Mn3FeSi4 [R3]; r2SCAN; bulk modulus B 190 GPa
AgGaSi2As2P2 [C2], (120) slab; r2SCAN; E_surf 0.72 J/m²
CaCuPt2O6 [Cmmm]; HSE06; calculated min. direct gap 2.36 eV
YCuPO [P4/nmm]; r2SCAN; rigidity modulus 44 GPa; Young's modulus 116 GPa
LaGaN2 [P4/nmm]; r2SCAN; volumetric mass density 7.09 g/cm³; E_compound − E_competing phases 154 meV/atom; E_coh 5.04 eV per atom; D(E_F) 0.07 per eV per atom
WO3 [P21/c]; r2SCAN+U; bulk modulus B 47 GPa
CsBaP [Pbcn]; DD-r2SCANH with spin-orbit coupling; DD-r²SCANH direct–fundamental gap difference E_g,dir − E_g 0.03 eV
kesterite-type CZSiS; HSE06; enthalpy of formation -0.70 eV per atom